DFT results

r²SCAN run on MnCo₄Ga₃ (Pmmm) finished: formation energy = -0.2 eV/atom
r2SCAN+rVV10 run on EuNi₂Sb₂ (I4/mmm) finished: formation energy = -0.6 eV/atom
r²SCAN run on YNiPb (Pnma) finished: formation energy = -0.5 eV/atom
r2SCAN+rVV10 run on SrInBi₂ (P4/nmm) finished: formation energy = -0.5 eV/atom
r2SCAN+rVV10 run on Ca₂Au₂Bi (Cmmm) finished: formation energy = -0.8 eV/atom
HSE06+D3 run on CuHg₂InSe₄ (Cm) finished: formation energy = -0.4 eV/atom
r2SCAN+rVV10 run on NaNbO₃ (Pmc2₁) finished: formation energy = -2.8 eV/atom; vs lab value: NaNbO3 (Pbcm): formation enthalpy -1315.9 kJ/mol (298 K)
r²SCAN run on Pd₆ZnBi (P4/mmm) finished: formation energy = -0.3 eV/atom
r²SCAN run on Li₂Pd₁₃ (P-1) finished: formation energy = -0.1 eV/atom
HSE06+D3 run on DyBiTe₃ (R3m) finished: formation energy = -0.9 eV/atom
r2SCAN+rVV10 run on In₃AsSe₃ (Cm) finished: formation energy = -0.6 eV/atom
r2SCAN+rVV10 run on Ca6Mg2Cd (P-62m) finished: formation energy = -0.1 eV/atom